Sn5Ge4Si3 in P3m1 was studied in PET-MAD-S 1.6 (machine-learned potential), where its bulk modulus equals 56 GPa.
SnZnPdSc in F-43m, cubic was studied in hybrid DFT (HSE06), where its bulk modulus equals 101 GPa.